DFT results

We ran HSE06 on Ag3ZnMg2Sr2Si4 (Cm) (remark: doubtful: it includes the strain energy of another functional's geometry) and found that its SrMgAg2Si2–SrMgZn2Si2 mixing energy (P-3m1 endmembers as reference) is 3.997 meV atom⁻¹.